First-principles data

hydroxylated wurtzite ZnO(0001), with 5.6 bridging OH per nm², etch step *Zn + *OH + HF(g) → *Zn-F + H2O(g) (HF turning OH into H2O), A = 1.08 nm² per surface cell by HSE06-D3(BJ)//r²SCAN+rVV10 (remark: not checked against measurements; the polar slab has an unscreened field) => reaction energy (from the separated reactants to the separated products) -0.40 eV, reaction energy (from the separated reactants to the separated products, at the best site found) -0.48 eV
Cu interstitial in a-ZrO2, energetically preferred site of each cell, arithmetic mean over cells by PBEsol on r²SCAN geometries (remark: not checked against measurements; a learned potential made the glass) => transition level above valence band (+2/+1) 1.21 eV
otherwise H-terminated Si(110), cell's unreacted Si-H bonds (9, held in place) around the step SiH3CH3(g) → SiH2CH3* + H* (at two bonded surface atoms (bare Si and bare Si)), A_cell = 1.3 nm² by PBEsol Born charges (remark: not checked against measurements; the product may have lower forms; rough, from few k-points) => summed infrared intensity of their stretches (after the step, field normal to the surface) 56 km/mol
CaF2 (space group Fm-3m, no. 225), CaF2 prototype, tensile axis ∥ [100], all other σ_ij = 0 by HSE06 on r²SCAN geometries (remark: past the first instability in r2SCAN; on a coarse k-mesh that may miss the band edges) => band gap (at r2SCAN's highest stress) 4.09 eV
amorphous Si2N2O surface model with NH2, OH and NH groups at respective areal densities of 1.7, 3.4 and 3.4 nm⁻², reaction N-H* + Ge2H6 → N-GeH3* + GeH4, cell footprint 1.18 nm², gas pressure set to 10 Pa by transition-state theory on rev-vdW-DF2//r²SCAN+rVV10 (remark: this method missed its lab check on sticking probabilities; a higher saddle may lie on the way; an approximate top, which may be no true saddle; its edge-sharing tetrahedra may be unusually reactive; one patch of a glass that a learned potential made; the slab has a lower form; with estimated vibrations) => log10 of the net rate per site in s⁻¹, ignoring competing reactions (150 °C) -15.4, log10 of the net rate per site in s⁻¹, ignoring competing reactions (250 °C) -12.4, log10 of the net rate per site in s⁻¹, ignoring competing reactions (350 °C) -10.4, log10 of the net rate per site in s⁻¹, ignoring competing reactions (450 °C) -9.0
bond scission in adsorbed C2H2 to give 2 CH* on the Hf/N-terminated surface of HfN(100) by harmonic transition-state theory on optB88-vdW//rev-vdW-DF2 (remark: the same calculation in rev-vdW-DF2 missed its lab check on barriers; the program warned about an electronic state) => log10 of the forward rate constant in s⁻¹ (200 °C) -15.3, log10 of the forward rate constant in s⁻¹ (300 °C) -10.5, log10 of the forward rate constant in s⁻¹ (400 °C) -7.0, log10 of the backward rate constant in s⁻¹ (300 °C, per site at unit coverages) 4.6, log10 of the reaction probability per collision from the gas (300 °C) -9.8
amorphous InGaZnO4 generated with a cooling rate of 3 K/ps, O atom (neighbours Ga at 1.88 Å (which has 4 O), Ga at 1.90 Å (4 O), In at 2.24 Å (5 O), Zn at 2.45 Å (5 O)), quenched sample no. 1, free of defects, convolved with a 1 eV broadening function, energies calibrated on the observed peak of ZnO by r²SCAN with half a core hole (remark: such values missed their lab check; a learned potential made the glass) => peak energy of the O K-edge absorption (5th of 5 peaks) 545.7 eV
N(CH3)3 adsorbed on Al3Sc(111) exposing both Al and Sc atoms by optB88-vdW//rev-vdW-DF2 (remark: the same calculation in rev-vdW-DF2 missed its lab check on binding energies) => harmonic free energy of adsorption at 10 Pa (200 °C) 0.17 eV, harmonic free energy of adsorption at 10 Pa (300 °C) 0.42 eV, harmonic free energy of adsorption at 10 Pa (400 °C) 0.66 eV
reaction Rh(C2H4)2(Cp)* + O* → Rh(cyclo[CCHCHCHCH])(C2H4)2* + OH* on Rh(111) precovered with 5.1 O per nm², lateral cell area: 1.57 nm² by optB88-vdW//rev-vdW-DF2 (remark: the same calculation in rev-vdW-DF2 missed its lab check on clean surfaces' barriers) => activation barrier from the separately adsorbed reactants 1.05 eV
the aqueous cleavage of the Si-H bond of Si(SiH3)(PH2)(OH)-H (a cluster model of silicon with phosphorus) by OH⁻, 3 further explicit waters, etchant at 1 mol/L, associative path by LC-ωPBE-D3(BJ)/SMD//B3LYP-D4 (remark: this method missed its lab check) => Gibbs energy of the product complex relative to the separated reactants (25 °C) -82.2 kJ/mol
T-phase (P42/nmc) HfO2 (001) film with 6 layers of metal ions and vacuum on both sides, orientation referred to a 3.6 Å × 3.6 Å × 5.2 Å cell, in-plane strain ε_xx = ε_yy = -1.5%, uncovered faces by r²SCAN+rVV10 (remark: this method missed its lab check) => change from the bulk in the spacing between cation layers 1 and 2 (counted from the surface, mean of both faces) 1.9 %, change from the bulk in the spacing between cation layers 2 and 3 (counted from the surface, mean of both faces) 1.0 %, change from the bulk in the spacing between cation layers 3 and 4 (counted from the surface, mean of both faces) 0.7 %
gaseous Ru(dmp)2, dmp: 3-dimethylaminopropyl by PBE0-D3(BJ) => energy of the triplet relative to the singlet 34.0 kJ/mol
clean Cu(111), reaction HfCl4 → HfCl3* + Cl* at a full inhibitor layer of pivalic acid (bound by tBuCOOH → C5H9O2* + ½ H2; 3.4 per nm²), slab cell with a surface area of 1.48 nm² by r²SCAN+rVV10 (remark: not checked against measurements; the inhibitors move aside, over an unknown barrier) => reaction energy (from the separated reactants to the adsorbed products) -1.57 eV
AlAs (space group F-43m, no. 216), tellurium on an arsenic site at an antiphase domain boundary lying on (110), after shear displacement parallel to the boundary plane, starting from the ideal structure, defect charge q = +1 by DFT-r2SCAN => distance from Te to its nearest atom (on the site nearest the fault plane) 2.638 Å, distance from Te to its nearest atom (far from the fault) 2.686 Å
Sc-doped wurtzite GaN with Sc on 4.17% of cation sites, fully relaxed, one Ga46Sc2N48 SQS, lowest unconstrained polarization switching pathway found for 48 f.u. by HSE06 on r²SCAN+rVV10 geometries (remark: not checked against measurements) => switching barrier 106.5 meV per formula unit
clean Ru(0001), RuO4 adsorbed on a full inhibitor layer of aniline (bound by aniline → C6H6N* + ½ H2; 1.9 per nm²), slab cell with a surface area of 1.57 nm² by r²SCAN+rVV10 => shortest distance from the molecule's O to the surface's Ru 1.93 Å, height of the precursor's Ru above the undisturbed layer's top heavy atom 0.3 Å, net Bader charge of the adsorbed molecule -1.76 e